[r²SCAN with a full core hole] InGaZnO₄ (amorphous, low density, 5.24 g/cm³), O atom (of a hydroxyl; neighbours In at 2.22 Å (which has 5 O), In at 2.25 Å (6 O), In at 2.30 Å (5 O); H at 0.969 Å; 0.97 Å from the defect) at interstitial H (charge +1; as a hydroxyl; nearest metals In at 2.6 Å, In at 2.7 Å, In at 2.7 Å, Zn at 2.7 Å and Zn at 3.6 Å), broadening width 1 eV, energies corrected to reproduce the experimental peak in ZnO (remark: such values missed their lab check; a learned potential made the glass): O K-edge onset energy (σ = 0.25 Mb) = 533.42 eV, O K-edge XAS intensity-weighted average energy (IWAE, 528–548 eV) = 539.21 eV, energy position of peak 1 of 2 in the O K-edge X-ray absorption near-edge structure = 535.2 eV, O K-edge NEXAFS peak energy (2nd peak out of 2) = 539.8 eV
[r²SCAN with half a core hole] indium gallium oxide (amorphous, 3 In per 1 Ga), O atom (neighbours In at 2.05 Å (which has 5 O), In at 2.09 Å (6 O), In at 2.25 Å (6 O), In at 2.47 Å (6 O)), defect-free cell from quench 1, reconstructed into a lower-energy geometry, 1 eV spectral smearing, energy scale anchored to the experimental peak of ZnO (remark: such values missed their lab check; a learned potential made the glass): O K-edge onset energy (σ = 0.25 Mb) = 531.29 eV, O K-edge XAS intensity-weighted average energy (IWAE, 528–548 eV) = 538.53 eV, energy position of peak 1 of 3 in the O K-edge X-ray absorption near-edge structure = 533.2 eV, O K-edge NEXAFS peak energy (2nd peak out of 3) = 537.4 eV, position of the 3rd of 3 oxygen K-edge X-ray absorption peaks = 540.8 eV